DFT results

* PtS in P42/mmc, -0.5% uniaxial strain along [100]: rev-vdW-DF2 (remark: without LO-TO splitting) top optical phonon 463 cm⁻¹
* chalcopyrite GaAlN₂: PET-OMat-S (machine-learned potential) (remark: without LO-TO splitting) top optical phonon 698 cm⁻¹
* D022 VNi₃, uniaxial strain ε = +1.6% along [001]: HSE06 (remark: without LO-TO splitting) top optical phonon 289 cm⁻¹
* SiGeCl₄ in Pmn2₁, No. 31, +3% biaxial strain parallel to (100): LDA (remark: without LO-TO splitting) top optical phonon 606 cm⁻¹
* Al₂AsSb in P3m1, No. 156, -2.4% biaxial strain parallel to (101̄0): PBEsol (remark: without LO-TO splitting) top optical phonon 371 cm⁻¹
* Rb2CaCl2I2 in I4/mmm, +2% biaxial strain in the (001) plane: LDA (remark: without LO-TO splitting) top optical phonon 273 cm⁻¹
* Lu₃Zn₂Ga in P4/mmm, No. 123: PET-OMat-S (machine-learned potential) (remark: without LO-TO splitting) top optical phonon 137 cm⁻¹
* Ag₂ZnSiSSe₃ in Cm, No. 8, -2.4% biaxial strain in (100), no Poisson relaxation: PBEsol (remark: without LO-TO splitting) top optical phonon 486 cm⁻¹
* Be4ZrTi in Immm: PET-MAD-S 1.6 (machine-learned potential) (remark: without LO-TO splitting) top optical phonon 608 cm⁻¹
* Al₅P₃NSb in R3m, No. 160: PET-OMat-S (machine-learned potential) (remark: without LO-TO splitting) top optical phonon 643 cm⁻¹
* BaPdCdGa in R3m, No. 160: PET-OMAD-S (machine-learned potential) (remark: without LO-TO splitting) top optical phonon 175 cm⁻¹
* Ba₂MgIn₃ in Cm, No. 8, +1.5% biaxial strain in (001), no Poisson relaxation: r2SCAN (remark: without LO-TO splitting) top optical phonon 205 cm⁻¹
* YCd₂SbO₆ in R3, No. 146, [0001]–[112̄0] shear strain: +2.25%: MACE-MPA-0 (machine-learned potential) (remark: without LO-TO splitting) top optical phonon 670 cm⁻¹
* InSiS₃ in P3̄1m, No. 162, +1% biaxial strain in (0001), no Poisson relaxation: HSE06+D3 (remark: without LO-TO splitting) top optical phonon 605 cm⁻¹
* Nb2TaVC2 in Cm: PBEsol (remark: without LO-TO splitting) top optical phonon 721 cm⁻¹
* AsSeI in P3m1, No. 156: rev-vdW-DF2 (remark: without LO-TO splitting) top optical phonon 231 cm⁻¹